Simulation summary

junction between BaSn0.5Ge0.5O3 and LaScO3, coherently strained to (001)-oriented BaSn0.5Ge0.5O3
functional: a dielectric-dependent hybrid + SOC
remark: this method failed a lab check: barrier for electrons
band offset CBM(LaScO3) − CBM(BaSn0.5Ge0.5O3): 4.44 eV

Al0.75Ga0.25As0.625Sb0.375/In0.4375Ga0.5625As0.625Sb0.375 on InP(001)
functional: HSE06 + SOC
band offset CBM(In0.4375Ga0.5625As0.625Sb0.375) − CBM(Al0.75Ga0.25As0.625Sb0.375): -0.710 eV
band offset VBM(Al0.75Ga0.25As0.625Sb0.375) − VBM(In0.4375Ga0.5625As0.625Sb0.375): -0.414 eV
calculated bandgap of Al0.75Ga0.25As0.625Sb0.375: 1.53 eV
calculated bandgap of In0.4375Ga0.5625As0.625Sb0.375: 0.404 eV

junction between GaAsSb (31.25% Sb) and Al0.6875Ga0.3125As0.6875Sb0.3125, coherently strained to (001)-oriented InP
functional: HSE06 + SOC
band offset CBM(Al0.6875Ga0.3125As0.6875Sb0.3125) − CBM(GaAs0.6875Sb0.3125): 0.507 eV
band offset VBM(GaAs0.6875Sb0.3125) − VBM(Al0.6875Ga0.3125As0.6875Sb0.3125): 0.368 eV
calculated bandgap of GaAs0.6875Sb0.3125: 0.628 eV
calculated bandgap of Al0.6875Ga0.3125As0.6875Sb0.3125: 1.50 eV

InAs0.5625P0.4375/InAs0.0625P0.9375 on InP(001)
functional: HSE06 + SOC
band offset CBM(InAs0.0625P0.9375) − CBM(InAs0.5625P0.4375): 0.233 eV
band offset VBM(InAs0.5625P0.4375) − VBM(InAs0.0625P0.9375): 0.310 eV
calculated bandgap of InAs0.5625P0.4375: 0.767 eV
calculated bandgap of InAs0.0625P0.9375: 1.31 eV

junction between GaSb and AlSb, coherently strained to (110)-oriented GaAs0.1Sb0.9
functional: HSE06 + SOC
band offset CBM(AlSb) − CBM(GaSb): 0.217 eV
band offset VBM(GaSb) − VBM(AlSb): 0.421 eV
calculated bandgap of GaSb: 0.647 eV
calculated bandgap of AlSb: 1.28 eV
experimental value: the interface of GaSb with AlSb: conduction band offset = 0.5 eV (in size, superlattice, photoemission), valence band offset = 0.4 eV (in size, superlattice, photoemission)

junction between GaAsSb (43.75% Sb) and In0.125Al0.8125Ga0.0625As, coherently strained to (001)-oriented GaAs
functional: HSE06 + SOC
band offset CBM(In0.125Al0.8125Ga0.0625As) − CBM(GaAs0.5625Sb0.4375): 0.00350 eV
band offset VBM(GaAs0.5625Sb0.4375) − VBM(In0.125Al0.8125Ga0.0625As): 1.01 eV
calculated bandgap of GaAs0.5625Sb0.4375: 0.866 eV
calculated bandgap of In0.125Al0.8125Ga0.0625As: 1.88 eV

junction between BiAl0.5Lu0.5O3 and K0.5Na0.5SbO3, coherently strained to (001)-oriented K0.5Na0.5SbO3
functional: a dielectric-dependent hybrid + SOC
remark: this method failed a lab check: barrier for electrons
band offset CBM(K0.5Na0.5SbO3) − CBM(BiAl0.5Lu0.5O3): -1.77 eV

junction between HgMgS (12.5% Hg) and GaAs0.1875P0.4375Sb0.375, coherently strained to (110)-oriented GaAs
functional: HSE06 + SOC
remark: this method failed a lab check: barrier for electrons
band offset CBM(GaAs0.1875P0.4375Sb0.375) − CBM(Hg0.125Mg0.875S): 0.202 eV